DFT results

Formula, Symmetry, Case, experiment, Method, Remark, Result
PtPdNi2 intermetallic, "R3m, rhombohedral", "(11-20) face, 5.3 Å thick film", -, HSE06 hybrid DFT, doubtful: it includes the strain energy of another functional's geometry, specific surface energy 1.72 J m-2
VWRh4, P2/m, -, -, SOGGA11, doubtful: it includes the strain energy of another functional's geometry, mixing energy relative to WRh2 and VRh2 in the I4/mmm structure -4.135 meV per atom
AsPN2F4, "Cm, monoclinic", -, -, rVV10, -, volume per atom 14.4 Å^3/atom
CrB-type ScSi(100) surface, -, 5.9 Å thick film, -, r2SCAN+D3(BJ)-ATM, -, electron work function 4.01 eV
Ag2In intermetallic, "Pnma, orthorhombic", "(010) face, 8.4 Å thick film", -, r2SCAN meta-GGA, -, electron work function 4.19 eV
ordered TiPtGe0.75Si0.25, "Cm, monoclinic", "neutral Pt on the Ge site (site 1 of 3), supercell of 36 atoms", -, r2SCAN meta-GGA, doubtful, M_tot per cell 2 μ_B
PtPdAgB, R3m, "(11-20) surface, 7.7 Å film", -, DFT (PBEsol), -, electron work function 5.00 eV
YScInN3 (yttrium scandium indium nitride), "Pmmn, orthorhombic", "(010) face, 11.8 Å thick film", -, SCAN+rVV10, doubtful: it includes the strain energy of another functional's geometry, specific surface energy 1.20 J m-2
KMo3Te3 (potassium molybdenum telluride), "P63/m, hexagonal", -, -, HSE06 hybrid DFT, -, G_H 16.78 GPa; aggregate Young's modulus Y (VRH) 41.98 GPa; C11 29.84 GPa; C12 13.25 GPa; C13 11.12 GPa; C33 186.2 GPa
CuNiO2 (copper nickel oxide), "I4122, tetragonal", -, CuNiO2 (phase not stated): band gap 2.4 eV (sol-gel film on p-Si), HSE06 hybrid DFT, -, computed bandgap energy 0.00 eV
TiW6, R-3m, "Hf substituting for Ti, 1 in 4", -, SevenNet-0 (machine-learned potential), -, energy of substitution 0.58 eV
NaHS, R3m, "(11-20) surface, 6.6 Å film", -, HSE06 hybrid DFT, -, E_vac − E_VBM 6.04 eV
HfNbCS, "P-6m2, hexagonal", "Ti atom occupying a Nb lattice site, 1/8 substitution", -, HSE06 hybrid DFT, -, DOS near E_F (about ±0.4 eV) 0.275 states/eV per atom
AgNiPtO4 (silver nickel platinum oxide), "Imma, orthorhombic", "neutral Ag-site vacancy, supercell of 28 atoms", -, HSE06 hybrid DFT, -, DOS near E_F (about ±0.4 eV) 0.162 states/eV per atom; spin polarization near E_F 77.05 %; M_tot per cell 3 μ_B; max. atomic spin moment m_s 1.068 μ_B
CaCu2As2, P-3m1, "(11-20) surface, 8.0 Å film", -, DFT (PBEsol), -, DOS near E_F (about ±0.2 eV) 0.709 states/eV per atom
PbTiAlSnO6, Pm, -, -, HSE06 hybrid DFT, doubtful: it includes the strain energy of another functional's geometry, formation energy per atom -2.17 eV/atom
Sr3SiO5, P4/ncc, "Ge substituting for O (4-fold site), 1 in 20", -, HSE06 hybrid DFT, -, unit-cell parameter a 7.118 Å; lattice constant c 11.05 Å; avg. dopant–NN distance 2.048 Å; atomic volume change ΔΩ/Ω_0 5.071 %
MgCo3Al2 intermetallic, -, "(110)-oriented film, thickness ≈ 8 Å", -, r2SCAN meta-GGA, "doubtful: the cells may be in different spin or electronic states, so their differences needn't come from the stated change", net magnetic moment μ 0.38 μ_B/atom
SrMg2Ag4 intermetallic, -, "(100)-oriented film, around 11 Å in thickness, indices relative to the ordered structure's axes, outermost Ag exchanged for Au", -, r2SCAN meta-GGA, -, electron work function 4.19 eV
Ti2PdCu2Zn2 intermetallic, "R-3m, rhombohedral", -, -, DFT (PBEsol), -, formation energy per atom -0.24 eV/atom
Pd5Au2Te, I4/mmm, -, -, PET-OMAD-S (machine-learned potential), -, G_H 39.32 GPa; aggregate Young's modulus Y (VRH) 109.1 GPa; C11 206.9 GPa; C12 124.5 GPa; C13 151.0 GPa; C33 193.1 GPa
La8Sn5P, I-4, "Pb substituting for Sn (site 1 of 2), 1 in 10", -, PET-OMAD-S (machine-learned potential), -, energy of substitution 0.37 eV
BaAg2HfSe4, I222, "(001) surface, 12.7 Å film", -, optB88-vdW, -, E_vac − E_VBM 5.30 eV
Y3TiFe8 intermetallic, "Cm, monoclinic", -, -, DFT (PBEsol), doubtful, DOS near E_F (about ±0.4 eV) 0.917 states/eV per atom; spin polarization near E_F -9.98 %; max. atomic spin moment m_s 1.826 μ_B
Sb6S4Te5, C2/m, -, -, rev-vdW-DF2, -, average electron effective mass 0.19 m0
Pd2Au8Ag intermetallic, "C2/m, monoclinic", "(100) face, 14.0 Å thick film", -, DFT (PBEsol), doubtful, DOS near E_F (about ±0.2 eV) 0.360 states/eV per atom
ScAgSe2 (scandium silver selenide), "P-3m1, trigonal", "(10-10) face, 6.7 Å thick film", -, LAK, doubtful: it includes the strain energy of another functional's geometry, specific surface energy 0.52 J m-2
Zn8S3Se5, R3m, -, -, HSE06 hybrid DFT, -, computed largest energy gap near the Fermi level 2.424 eV; computed energy separation between the highest filled and lowest empty states 2.424 eV
ordered Mg0.5Hg0.5Te, "C2/c, monoclinic", -, -, HSE06 hybrid DFT, -, computed largest energy gap near the Fermi level 2.205 eV; computed energy separation between the highest filled and lowest empty states 2.205 eV
AlInGe2O7, "Imma, orthorhombic", -, -, HSE06 hybrid DFT, -, density ρ 6.152 g/cm^3; nearest-neighbor distance averaged over all atoms 1.900 Å; unit-cell parameter a 6.650 Å; b 6.754 Å; lattice constant c 9.592 Å; In–neighbour distance averaged over the 2 closest atoms 2.215 Å
CdSnGe2O6(001) surface, "C2/c, monoclinic", 10.5 Å thick film, -, DFT (PBEsol), -, nearest-neighbor distance averaged over all atoms 1.830 Å; slab thickness d between the centres of the outermost atoms 9.736 Å; minimum distance between any two atoms 1.729 Å
Ba2WO3F4, "Cc, monoclinic", "Br atom occupying an O lattice site (site 3 of 3), 1/12 substitution", -, r2SCAN+D3(BJ), -, energy of substitution 5.30 eV